Simulation summary

Crystal  Symmetry  System  Theory  Remark  Result  expt.
V2CSi  R-3m  +2.25% biaxial strain in the (0001) plane  rSCAN  -  mean Fermi speed 3.018 10⁵ m/s  -
Hf2SSe2Te  P3m1  +1.12% shear strain between [11-20] and [0001]  r²SCAN+D3(BJ)  doubtful  average DOS within approximately ±0.2 eV of the Fermi level 0.118 states/eV per atom  -
Sr2AlNbO6  P4/mmm  -0.75% uniaxial strain along [100]  r²SCAN  doubtful  CBM effective mass 0.43 m₀  -
Pt2Pd3Ge2Si3  P3m1  at 10 GPa  LDA  -  average DOS within approximately ±0.2 eV of the Fermi level 0.393 states/eV per atom  -
fluorite-type SnO2  Fm-3m  -  LDA  -  theoretical E_gap 0.00 eV  SnO2 (phase not stated): band gap = 3.5 eV (approximate value, undoped n-type)
cubic double perovskite Ba2YTaO6  -  +2% uniaxial strain along [110]  GGA-PBE  -  average volume per atom 15.6 Å³/atom  -
YLuSi2O7  C2  -0.8% uniaxial strain along [001]  TPSS  -  average volume per atom 12.7 Å³/atom  -
zinc-blende GaN  F-43m  -  HSE  -  theoretical E_gap 2.60 eV  band gap = 3.3 eV (cubic)